{"formula": "NiPtSi2", "sg": "P21/m", "case": "(011) surface, no spin", "xc": "r²SCAN", "WF [eV]": 4.87}
{"formula": "Ca5Al2Bi6", "sg": "Pbam, no. 55", "case": "(100)-oriented surface", "xc": "r2SCAN+rVV10", "WF [eV]": 3.60}
{"formula": "Y2Ga", "sg": "Pnma, no. 62", "case": "(011)-oriented surface", "xc": "r2SCAN+rVV10", "WF [eV]": 3.21}
{"formula": "Au2ZnAl2", "sg": "Pmmn, no. 59", "case": "(010)-oriented surface", "xc": "r²SCAN", "WF [eV]": 4.62}
{"formula": "YAu2Zn3", "sg": "P6/mmm, no. 191", "case": "(11-22)-oriented surface", "xc": "r²SCAN", "WF [eV]": 3.83}
{"formula": "Ag2Au2In", "sg": "C2/c, no. 15", "case": "(20-1)-oriented surface", "xc": "r²SCAN", "WF [eV]": 4.64}
{"formula": "ZrMo7", "sg": "P4/mmm, no. 123", "case": "(111)-oriented surface", "xc": "GGA-PBEsol", "WF [eV]": 4.14}
{"formula": "Fe8Co2Ga", "sg": "C2/m", "case": "(40-1) surface", "xc": "r²SCAN", "WF [eV]": 3.98}